DFT results

With MGGAC, we obtain for the (110) surface of Zr3RhN [Cmcm] (d_slab = 12.5 Å) an electron work function of 3.41 eV.
With HSEsol+SOC, we obtain for the (110) surface of CaY2Cu [P4/mmm] (9.9 Å film) an electron work function of 2.98 eV.
Calculations on the (101) surface of Ir8Pt [I4/mmm] (d_slab = 3.5 Å) with DFT-PBEsol yield an electron work function of 5.23 eV.
Calculations on the (100) surface of V7Sn [I4/mmm] (d_slab = 4.3 Å) with r²SCAN+SOC yield an electron work function of 4.34 eV.